B2GP-PLYP-D3(BJ)//ωB97X-D3(BJ) run on gas-phase negative ion formation via e⁻ + SiClI → SiI + Cl⁻ (remark: not checked against measurements) finished: thermodynamic threshold energy at 0 K = 0.73 eV
transition-state theory on rev-vdW-DF2//r2SCAN+rVV10 run on bare Mo(110), bis(ethylbenzene)molybdenum adsorbed on a full inhibitor layer of ethanol (bound by EtOH → C2H5O* + ½ H2; 5.9 per nm²), less one molecule per cell,, 1.54 nm² cell (remark: not checked against measurements; the reference layer relaxed to a lower form; with estimated vibrations) finished: base-10 logarithm of the rate constant for desorption of the intact molecule in s⁻¹ at 150 °C = 12.2
B2GP-PLYP-D3(BJ)//ωB97X-D3(BJ) run on the gas-phase ion-pair formation e⁻ + Se(SiMe3) → Se⁻ + SiMe3⁺ + e⁻ (remark: not checked against measurements) finished: thermodynamic threshold energy at 0 K = 7.66 eV
HSE06 on r2SCAN geometries run on InGaZnO₄ in the amorphous state, O atom (bonded to 2 In and 1 Ga; to 2 In and 2 Ga without the defect; 3.56 Å from the defect) at an O vacancy (charge +2; the missing O was bonded to 1 In, 2 Ga and 1 Zn; nearest metals In at 2.3 Å, Zn at 2.3 Å, Ga at 2.4 Å, Ga at 2.7 Å and Ga at 2.9 Å) (remark: such values missed their lab check; a learned potential made the glass; includes a lasting rearrangement of the glass) finished: ¹⁷O NMR quadrupolar coupling parameter C_Q = 4.13 MHz
r2SCAN with spin–orbit coupling + Boltzmann transport run on B2 AlOs (remark: the same calculation in r2SCAN missed its lab check) finished: phonon-limited electron mean free path at 295 K, calculated as ρλ divided by the phonon-limited resistivity = 7.86 nm, current-weighted electron mean free path at 295 K = 8.31 nm
scalar-relativistic r2SCAN run on manganese–tungsten neutral-atom pair in isolation, lowest-energy state found, μ > 0 for W(δ+) polarity finished: dipole at 0.3 Å internuclear separation = 0.00 D, dipole at 0.35 Å internuclear separation = 1.10 D, dipole at 0.4 Å internuclear separation = -1.71 D, dipole at 0.45 Å internuclear separation = 0.38 D, dipole at 0.5 Å internuclear separation = 0.41 D, dipole at 0.6 Å internuclear separation = 0.22 D
r2SCAN+rVV10 run on Sb/h-BN (one Sb atom, pristine unsupported monolayer), at the transition state for crossing the sheet finished: perpendicular distance from the mid-plane of the sheet = 0.08 angstrom, net Bader charge of Sb = 0.69 e, Hirshfeld moment on Sb = 0.59 μ_B, net spin moment = 1 μ_B, minimum Sb–N distance = 2.02 angstrom, minimum Sb–B distance = 2.10 angstrom
ωB97X-D3(BJ) run on gaseous CoS2⁺, quintet, rearranged, cation of: cobalt disulfide (remark: a ground state's spin is unsure) finished: zero-point vibrational energy = 0.078 eV
r2SCAN (VASP) run on Ge (space group Fd-3m), Zr substituting for Ge at the (111) coherent twin boundary, charge state 0, relative to its bulk site (remark: not checked against measurements; a lower structure may be missing) finished: site energy at 1.2 Å from the fault center (hexagonal stacking) = -0.094 eV, relative energy of the site with local cubic stacking at a distance of 2.1 Å from the middle of the fault = -0.461 eV, relative energy of the site with local cubic stacking at a distance of 4.5 Å from the middle of the fault = -0.023 eV, relative energy of the site with local cubic stacking at a distance of 5.3 Å from the middle of the fault = -0.012 eV
HSE06 run on theta-Al₂O₃, V_Al-Hᵢ, most stable configuration of each charge state (remark: not checked against measurements) finished: relaxation volume in charge state 0 = -0.5 Å³
scalar-relativistic r2SCAN run on selenium–platinum neutral-atom pair in isolation, lowest-energy state found, μ > 0 for Pt(δ+) polarity finished: dipole at 1.4 Å internuclear separation = 0.35 D, dipole at 1.5 Å internuclear separation = 0.54 D, dipole at 1.6 Å internuclear separation = 0.66 D, dipole at 1.8 Å internuclear separation = 0.79 D, dipole at 2 Å internuclear separation = 0.90 D
transition-state theory on r2SCAN+rVV10 run on a-HfO₂ (6.7 OH/nm²), HCOOH adsorbed, supercell area 1.19 nm², p_gas = 10 Pa (remark: not checked against measurements; one patch of a glass that a learned potential made) finished: lg θeq for molecular adsorption at 250 °C, with no reactions considered = -1.3
PBE0-D3(BJ)//ωB97X-D3(BJ) run on the gas-phase dissociative electron attachment e⁻ + SnHF2 → SnF2⁻ + H (remark: not checked against measurements) finished: thermodynamic threshold energy at 0 K = -0.30 eV
ωB97M-V/SMD//B3LYP-D4 with no outer waters run on aqueous-phase [In(C₆H₅O₇)(OH)(H₂O)₂]−, distorted octahedral, singlet, ligand bound by 1 alcohol OH and 2 carboxyl O, protonated at coordinated alcohol O; ligand, in any protonation state: citrate finished: lowest In–O(carboxyl) Wiberg bond index = 0.34, largest Wiberg bond index between In and a carboxyl O of the ligand = 0.36, Wiberg bond order from In to the ligand's alcohol OH = 0.28, Wiberg index W_In–OH = 0.61, In–O(water) Wiberg bond order = 0.26
BEEF-vdW on rev-vdW-DF2 geometries run on bare Ru(0001), ordered monolayer of the sulfonic acid C4H10O3S (R-SO3H → RSO3* + ½ H2, R = butyl), 3.97 molecules per nm², 1 per cell (remark: not checked against measurements) finished: ΔE_rxn per molecule (vs uncoated surface + gas, negative if favourable) = -1.58 eV, bare-surface work function Φ0 = 5.23 eV
ωB97M-V//ωB97X-D3(BJ) run on product complex (PC) for the ligand exchange SiCl₄(g) + Al(CH₃)₃(g) → SiCl₃CH₃(g) + Al(CH₃)₂Cl(g), spin multiplicity 1 (remark: not checked against measurements) finished: enthalpy relative to the separated reactants at 298 K = -134.1 kJ/mol
ωB97M-V//ωB97X-D3(BJ) run on the gas-phase ion-pair formation e⁻ + BHMe → BMe⁺ + H⁻ + e⁻ (remark: not checked against measurements) finished: thermodynamic threshold energy at 0 K = 11.08 eV
rev-vdW-DF2 run on dissociation step SiCl₃N(CH₃)₂(a) → N(CH₃)₂(a) + SiCl₃(a) on the Si-terminated (10-11) slab of hexagonal MoSi₂ finished: N-Si separation at the saddle point for the dissociating bond = 1.96 angstrom, TS imaginary mode frequency with a frozen slab (absolute value) = 52 1/cm, net adsorbate charge at the transition state from Bader analysis = -0.48 e, ZPE correction to Ea,fwd = 0.00 eV
scalar-relativistic LDA run on an isolated pair of neutral P and W atoms, lowest electronic state found, relative to the separate atoms (remark: not checked against measurements) finished: potential energy of interaction with the atoms 0.25 Å apart = 10287.6 eV, potential energy of interaction with the atoms 0.3 Å apart = 6543.3 eV, potential energy of interaction with the atoms 0.35 Å apart = 4375.8 eV, potential energy of interaction with the atoms 0.4 Å apart = 3037.0 eV, potential energy of interaction with the atoms 0.45 Å apart = 2152.4 eV, potential energy of interaction with the atoms 0.5 Å apart = 1545.5 eV
r²SCAN run on amorphous indium gallium zinc oxide with an atomic ratio of In:Ga:Zn = 5:1:6, O atom (bonded to 1 In and 3 Zn; 3.07 Å from the defect) at an O vacancy (charge 0; the missing O was bonded to 1 In, 1 Ga and 2 Zn; nearest metals Ga at 1.5 Å, In at 2.0 Å, Zn at 2.1 Å, Zn at 2.8 Å and Zn at 2.9 Å) (remark: such values missed their lab check; a learned potential made the glass) finished: ¹⁷O NMR quadrupolar coupling parameter C_Q = 2.30 MHz, EFG asymmetry parameter η = 0.77
PBE0-D3(BJ) run on gas-phase reaction MoCl5(NH2Me) → MoCl5 + MeNH2 finished: Mo-N bond length to the leaving ligand in the reactant = 2.295 angstrom, overall Wiberg-Mayer bond order between the leaving ligand and the rest of the complex = 0.38, relaxed bond force constant k_relaxed for the bond that dissociates = 107 N/m, q_Bader(LG), reactant (LG = leaving group) = 0.18 e, De to unrelaxed fragments = 169 kJ/mol
RPBE//rev-vdW-DF2 run on cyclo[CCHCHCHCH] adsorbed on Si-terminated C54-TiSi2(111) precovered with 2.2 Ti(Cp) per nm², 1.82 nm² cell (remark: the same calculation in rev-vdW-DF2 missed its lab check on clean surfaces; the surface itself rearranges; the clean surface's cell may differ in width) finished: ΔΔE_ads vs. clean surface (positive = weaker binding) = 0.88 eV
harmonic transition-state theory on r2SCAN+rVV10//rev-vdW-DF2 run on splitting of adsorbed cyclo[CH(SiCl)CHCHCHCH] into surface-bound Cp and SiCl fragments on the RhSi(011) slab terminated by silicon (MnP-type phase, cell edges b < a < c) (remark: the same calculation in rev-vdW-DF2 missed its lab check on barriers) finished: 200 °C forward rate constant, log10(k/s⁻¹) = 5.2, 300 °C forward rate constant, log10(k/s⁻¹) = 6.6, 400 °C forward rate constant, log10(k/s⁻¹) = 7.6, log10 of the backward rate constant in site⁻¹ s⁻¹ at 300 °C and unit coverages = 9.8
r2SCAN on r2SCAN+rVV10 geometries run on (101)-oriented α-cristobalite SiO₂ with a single-silanol surface concentration of 4.9 × 10¹⁴ cm⁻², reacted F2 (split into F (on Si) and FHO (with OH from the slab, with no bond to the surface)), areal coverage of 0.61 per square nanometer (remark: other products may be lower) finished: E_vac(with adsorbate) − E_vac(without adsorbate) = 0.28 eV